First-principles data

Task: estimate the r2SCAN result for CuNi3Y2 (space group P6_3/mmc).
Answer: interband imaginary permittivity ε″ at 3 eV 13 and interband imaginary permittivity ε″ at 5 eV 6.0

Q: What does r²SCAN+rVV10 give for Sr3Sc2HfAs6 (space group C2/m)?
A: The interband imaginary permittivity ε″ at 3 eV is 5.7 and the interband imaginary permittivity ε″ at 5 eV is 8.9.